Computed values

- interstitial H atom close to the interface between SiO2 and 4H-SiC(1-100), 2.0 Å into the 4H-SiC from interface 1, bonded to 1 C + 1 Si at charge +1, bonded to 1 C at charge -1: HSE06 hybrid DFT (remark: one site in one model; shallow levels aren't counted) stable charge with the Fermi level at the VBM of 4H-SiC 1 e, stable charge with the Fermi level at the CBM of 4H-SiC -1 e